| Compound | Space group | System | Method | Remark | Result |
|---|---|---|---|---|---|
| AcCN₂F (010) surface | P2₁/m | thickness t = 6.2 Å | DFT (PBEsol) | - | E_vac − E_CBM 1.5 eV |
| Y5PtS4 | I4/mmm | - | DFT (PBEsol) | - | formation enthalpy -1.9 eV per atom |
| Mg2Cd2S3Te | P3m1 | (11-20) surface, 10.5 Å film | DFT-LDA | doubtful: it includes the strain energy of another functional's geometry | γ_surf 0.5 J/m² |
| Sc₄Pd₂NiZn (112̄0) surface | R3̄m | thickness t = 9.2 Å | optPBE-vdW | doubtful: it includes the strain energy of another functional's geometry | γ_surf 1.3 J/m² |
| Sr₂Ag (100) surface | Pnma | thickness t = 8.8 Å | rev-vdW-DF2 | doubtful: it includes the strain energy of another functional's geometry | γ_surf 0.5 J/m² |
| Ni₅AuInCo | Immm | - | DFT (PBEsol) | - | atomic volume 12 A^3/atom |
| Ca2Zn7In | P-4m2 | Ni substituting for Zn (site 3 of 5), 14.3% Ni | r²SCAN+SOC | - | density of states N(E) averaged over approximately EF ± 0.4 eV 0.489 states/eV per atom |
| Pd₂Cu₃Ag₂ | Cm | - | EAM (force field) | - | bulk modulus B 140 GPa |
| Ruddlesden-Popper Ba₂ZrO₄ | I4/mmm | lead incorporated on the zirconium sublattice, 1/5 substitution | HSE06 hybrid DFT | - | theoretical maximum bandgap in the neighbourhood of the Fermi energy 4.533 eV; theoretical highest occupied to lowest unoccupied eigenvalue gap 4.533 eV |
| Ba₂S | P4/nmm | neutral sulfur self-interstitial, 24-atom supercell | r2SCAN meta-GGA | - | largest displacement of a host atom 0.089 Å |
| Ti₃TaNb₂Ge₄ | Amm2 | - | PET-OMat-S (machine-learned potential) | - | Voigt–Reuss–Hill shear modulus 81.53 GPa; modulus of elasticity (Hill average) 208.2 GPa; highest Γ-point phonon frequency of the simulation cell 300.6 cm⁻¹; E_mix (ref. Ti₃Ta₃Ge₄ and Ti₃Nb₃Ge₄, both Amm2) 9.582 meV/atom; Poisson's ratio (Voigt–Reuss–Hill average) 0.277; aggregate compressional wave velocity VP 5.730 km/s |
| ordered CuTe₀.₃₇₅Se₀.₁₂₅S₀.₅ | P1 | - | r2SCAN meta-GGA | - | density of states N(E) averaged over approximately EF ± 0.4 eV 0.251 states/eV per atom |
| InAlBP3 | Imm2 | (010) surface, 7.4 Å film | HSE06 hybrid DFT | - | ionisation energy 5.0 eV |
| PtPd₂Ag₆ | C2/m | - | HSE06 hybrid DFT | - | density of states N(E) averaged over approximately EF ± 0.4 eV 0.211 states/eV per atom |
| MnS₂ | P3̄m1 | nanosheet, 2 monolayers | SCAN+rVV10 | - | largest on-site spin moment 3.121 Bohr magnetons |
| Y₂Ir₄RhB₄ | Fmmm | - | HSE06 hybrid DFT | - | formation enthalpy -0.9 eV per atom |
| ZnAlPS | R3m | (11-20) surface, 5.7 Å film | mTASK | - | ionisation energy 5.9 eV |
| In₅GaSb₆ | P1 | neutral antimony vacancy (site 3 of 3), 36-atom host supercell, chemical potentials taken from the elemental phases | r²SCAN+SOC | doubtful: it includes the strain energy of another functional's geometry | formation enthalpy 2.7 eV |
| BaZrAs2O8 | C2/m | Ge substituting for As, 1 in 8 | HSE06 hybrid DFT | doubtful: two programs disagree under PBEsol | substitutional energy 1.3 eV |
| ordered Mg₀.₅Cd₀.₅Te₀.₇₅Se₀.₂₅ | C2 | - | MACE-MPA-0 (machine-learned potential) | - | formation enthalpy -0.7 eV per atom |
| Ti₃Pt₅ | P4/mmm | - | HSE06 hybrid DFT | - | density of states N(E) averaged over approximately EF ± 0.2 eV 0.320 states/eV per atom |
| ordered In₀.₂Ga₀.₈P₀.₅Sb₀.₅ | Cm | neutral phosphorus on the indium site (next to 2 P and 2 Sb), 40-atom host supercell, chemical potentials taken from the elemental phases | HSE06 hybrid DFT | - | formation enthalpy 2.1 eV |
| SrInAlGe₂ (112̄0) surface | P3m1 | thickness t = 6.5 Å | DFT (PBEsol) | - | workfunction 4.0 eV |
| ordered WAl₀.₅Ga₀.₅Se₄ | Cm | - | PET-OMat-S+D3(BJ) (machine-learned potential) | - | transverse sound velocity vt of the polycrystalline aggregate 2.089 km/s; Debye characteristic temperature from elastic data 251.3 K |